Calculated properties

Q: What does HSE06 on r2SCAN geometries give for an O vacancy holding one H (charge 0; with one electron trapped on metals) in amorphous In-Ga-Zn oxide (In:Ga:Zn = 4:1:1) (remark: not checked against measurements; a learned potential made the glass; such forms are almost never the stable ones; most sites may ionize in a larger cell; some sites aren't minima in HSE06; some sites ionize in HSE06; some sites have a separate and much higher structure than the next lower charge's)?
A: The standard deviation of the whole ESR pattern from In, Ga and H hyperfine splittings (mean over 10 sites) is 230.8 mT, the standard deviation of the whole ESR pattern from In, Ga and H hyperfine splittings (lowest of 10 sites) is 82.7 mT, the standard deviation of the whole ESR pattern from In, Ga and H hyperfine splittings (highest of 10 sites) is 502.1 mT and the scatter (1σ) of the standard deviation of the whole ESR pattern from In, Ga and H hyperfine splittings (over 10 sites) is 137.0 mT.

Task: estimate the HSE06 on r2SCAN geometries result for an O vacancy holding one H (charge 0; as H on metal; the missing O was bonded to 3 In; nearest metals In at 2.0 Å, In at 2.1 Å, In at 2.1 Å, Ga at 3.5 Å and In at 3.8 Å) in amorphous InGaZnO_x (In/Ga/Zn molar ratio 3/1/1) (remark: not checked against measurements; a learned potential made the glass; it may ionize in a larger cell; this form is never the stable one in HSE06).
Answer: standard deviation of the whole ESR pattern from In, Ga and H hyperfine splittings 516.8 mT, standard deviation of the whole ESR pattern from In, Ga and H hyperfine splittings (without the nucleus that adds most) 33.1 mT and participation ratio of the spin (as a share of a cell of about 170 atoms) 0.030